Calculated properties

| Formula | System | Method | Remark | Lower limit of lg(r_Si$_3$N$_4$/r_SiO$_2$) at 150 °C | Lower limit of lg(r_Si$_3$N$_4$/r_SiO$_2$) at 250 °C | log10(r_Si$_3$N$_4$/r_SiO$_2$) upper bound (150 °C) | log10(r_Si$_3$N$_4$/r_SiO$_2$) upper bound (250 °C) |
|---|---|---|---|---|---|---|---|
| amorphous Si3N4 with 4.3 NH2 and 4.3 NH per nm² versus amorphous SiO2 with 4.1 OH per nm² | initial uptake of bis(acetylacetonato)dicarbonylruthenium with no inhibitor, precursor at 10 Pa | transition-state theory on ωB97M-V//r²SCAN+rVV10 (no better than guessing on published processes) | r2SCAN+rVV10 missed its lab check on sticking probabilities; first steps on ideal surfaces, not a film's selectivity; one patch of a glass that a learned potential made; the limits are for a further step that takes 1 s or no time; the slab has a lower form; this approach missed its lab check on selectivity; uptake on Si3N4 may be too low; uptake on SiO2 is rough | -6.5 | -0.9 | -1.9 | 0.4 |